Simulation summary

monoclinic WSSe (Pm) by DFT-LDA (remark: doubtful: it includes the strain energy of another functional's geometry) → energy of formation -0.80 eV per atom
rhombohedral Y₃TlZnAs₃P (R3m) by PET-OMat-S (machine-learned potential) → energy of formation -0.78 eV per atom
TiSi2-type TiGe₂ by r2SCAN meta-GGA (remark: doubtful: it includes the strain energy of another functional's geometry) → energy of formation -0.39 eV per atom
trigonal MgCd₂Zn₃S₃Se₃ (P31m) by PET-OMAD-S (machine-learned potential) → energy of formation -0.74 eV per atom